First-principles data

- hafnium oxysulfide (HfOS) in P2_13: DFT-HSE06 calculated smallest direct gap 4.764 eV
- rock-salt CaTe in Fm-3m, -1% biaxial strain in the (111) plane: DFT-PBEsol longitudinal speed of sound in a polycrystal 4.142 km/s, transverse speed of sound in a polycrystal 2.408 km/s, elastic Debye temperature 253.9 K